Calculated properties

[HSE06 on r2SCAN geometries] a-InGaZnO4 at a low density of 5.24 g/cm³, O atom (bonded to 1 In, 1 Ga and 1 Zn; 3.59 Å from the defect) at interstitial H (charge -1; as a hydroxyl; nearest metals Ga at 2.5 Å, In at 2.6 Å, Zn at 2.8 Å, In at 3.0 Å and In at 3.1 Å) (remark: such values missed their lab check; a learned potential made the glass; metals trap two of the electrons, and in HSE06 such forms are almost never as stable as charge +1): quadrupole coupling C_Q of ¹⁷O = 5.31 MHz